| compound | symmetry | system | functional | remark | result |
|---|---|---|---|---|---|
| model 2 of an O vacancy with added 2 H near the a-HfO2/a-SiO2 interface | - | 0.3 Å into the amorphous HfO2 from interface 1 | r²SCAN | one site in one model; a lower structure may be missing; includes a wider rearrangement of the stack; its depth differs with its charge; not checked against measurements | passivation reaction energy referenced to H2 molecules, with the Fermi level at mid-gap of amorphous HfO2 (negative = exothermic) -0.05 eV |
| gaseous CdBr | - | name: cadmium monobromide | G0W0@ωB97X-D3(BJ)//ωB97X-D3(BJ) | not checked against measurements | negative of the energy of occupied level 7 relative to vacuum, counted from the highest, degenerate levels grouped 23.0 eV |
| niobium | Im-3m, no. 229 | free-standing (110) nanofilm (thickness 0.7 nm), 3 atomic layers, with 6.4 N atoms/nm² adsorbed in an ordered layer on the top face, 300 K, current along [1-1-1] | RPBE on rescaled r²SCAN geometries | not checked against measurements | ballistic Landauer conductance per width 8.76 G₀/nm; ballistic conductance per unit cross-sectional area 0.958 ×10¹⁵ S/m²; ballistic conductance per unit area normalised by its bulk value 0.522; conductivity ratio σ/σ_bulk assuming equal, constant relaxation times 0.348; ballistic conductance ratio G/G_clean (same crystallographic direction) 0.672 |
| the aqueous cleavage of the Si-C bond of SiF3-CH=CH2 (a cluster model of a low-k film, as made or after a plasma) by F⁻ | - | 3 further explicit waters, etchant at 1 mol/L, associative path | ωB97M-V/SMD//B3LYP-D4 | this method missed its lab check | reactant-complex free energy at 25 °C, referenced to the free reactants 32.1 kJ mol⁻¹; G_rel of the 1st intermediate (adduct, T = 25 °C, referenced to separated reactants) -15.7 kJ mol⁻¹; Gibbs energy of the Si–O bond-forming transition state (TS2) at 25 °C measured from the reactants at infinite separation 6.8 kJ mol⁻¹; relative Gibbs energy of the adduct INT2 (25 °C, separated reactants as zero) 2.5 kJ mol⁻¹; free-energy level of the third transition state relative to the separated reactants, Si-C bond scission with H transfer, 25 °C 97.4 kJ mol⁻¹; product-complex free energy at 25 °C, referenced to the free reactants -111.6 kJ mol⁻¹ |
| a-Si3N4 surface at coverages of 4.3 nm⁻² for NH2 and 4.3 nm⁻² for NH | - | C atom (in a molecule with no bond to the surface; bonded to 3 H and C) of intact adsorbed EtOH, coverage 0.86 per nm² | HSE06 ΔSCF on r²SCAN+rVV10 geometries | its lab check passed, but had no case like this; one small patch, and a learned potential made the glass; the surface is metastable, as it has a lower form | BE(C 1s) relative to E_vac of the surface prior to adsorption (single-line experimental calibration) 289.32 eV |
| LiF(100) | - | ligand transfer F* + Sn(CH3)4 → CH3* + SnF(CH3)3, which hands CH3 to a top Li atom (originally bonded to 5 F), 1.18 nm² cell | r²SCAN+rVV10 | not checked against measurements | pre-reaction adsorption energy, negative for a bound state -0.38 eV; energy of reaction between the separated reactants and the separated products 2.46 eV; reaction energy from the separated reactants to the adsorbed products, before desorption 1.96 eV; energy change on desorption of the gaseous product 0.50 eV |
| elementary step AlH(CH2CHCH2)* + * → AlH* + CH2CHCH2* on Al-terminated Ni2Al3(10-11) | - | - | harmonic transition-state theory on rev-vdW-DF2 | this method missed its lab check on barriers; the saddle has no imaginary mode on a rigid slab; the barrier may be too low, as DFT didn't follow the whole path; the barrier may be far too high, as the path may not begin at the reactant's lowest pose | log10 of the forward rate constant in s⁻¹ at 200 °C 6.1; log10 of the forward rate constant in s⁻¹ at 300 °C 7.5; log10 of the forward rate constant in s⁻¹ at 400 °C 8.5; base-10 logarithm of the per-site reverse rate constant in s⁻¹ at 300 °C and unit coverages 4.3 |
| substitutionally W-doped MgZnO2 (Pmc21, 12.5% of Zn sites, 2.6×10²¹ cm⁻³) | - | ordered alloy, periodic array of neutral dopants, at the undoped r2SCAN lattice, site symmetry m, no spin-orbit coupling | HSE06 on r²SCAN geometries | not checked against measurements; the host is distorted throughout the cell; another form is close in energy, and other methods may prefer it; the valence band edge is ill-defined | average energy of the next-to-lowest minority-spin W d band within the conduction band, from the valence band edge 8.27 eV; second-lowest minority-spin W d conduction-band level, bottom above the VBM 7.75 eV; top of the second-lowest minority-spin W d state within the conduction band, measured from the VBM 8.95 eV; filling of the second minority-spin W d level counted up from the lowest, in the conduction band 0.0 %; W character of the second-lowest minority-spin W-d level in the CB 34 % |
| the aqueous cleavage of the Ge-Ge bond of Ge(GeH3)3-GeH3 (a cluster model of germanium) by NH2O⁻ | - | 3 further explicit waters, etchant at 1 mol/L, direct path with no adduct | r²SCAN-D4/SMD//B3LYP-D4 | this method missed its lab check; ωB97M-V's barriers for Ge and SiGe are far above those from measured etch rates | Gibbs free energy of activation ΔG‡ at 25 °C for the greatest climb from the reactants or any previously reached minimum 123.0 kJ mol⁻¹; log10 of the per-bond transition state theory rate in s⁻¹ at 25 °C in 1 M etchant -8.7 |
| amorphous In-Ga-Zn-O (In:Ga:Zn = 1:3:2) | - | O atom (of a hydroxyl; neighbours Zn at 1.95 Å (which has 5 O), In at 2.10 Å (6 O); H at 0.983 Å; 0.98 Å from the defect) at interstitial H (charge +1; as a hydroxyl; nearest metals Zn at 2.3 Å, In at 2.6 Å, Ga at 2.8 Å, Zn at 2.9 Å and Ga at 2.9 Å) | HSE06 ΔSCF on r²SCAN geometries | a learned potential made the glass; includes a lasting rearrangement of the glass; without the cell's charged background, about 0.2 eV higher per unit of positive charge | O 1s XPS binding energy shift vs. the mean over O atoms in the defect-free film 0.58 eV |
| conversion of adsorbed CHCHCHCHCH and adsorbed oxygen into adsorbed CHCHCHCHC and adsorbed OH on Pt(111) | - | - | optB88-vdW//rev-vdW-DF2 | not checked against measurements | ΔE_rxn (species adsorbed separately) -0.03 eV |
| pristine In0.5Ga0.5As(110) | - | surface Ga atom (bonded to 3 As, and to 2 O of the adsorbate; 2.1 Å below the adsorbate-free surface's top heavy atom) beside reacted O3 (split into O2 (on As and Ga) and O (on As and Ga)), coverage 0.69 per nm² | PBEsol ΔSCF on r²SCAN+rVV10 geometries | its lab check passed, but had no case like this; the alloy is an ordered stand-in; its calibration, in a metal, may not carry over; other products may be lower | BE(Ga 2p3/2) relative to E_vac of the surface prior to adsorption (single-line experimental calibration) 1121.70 eV |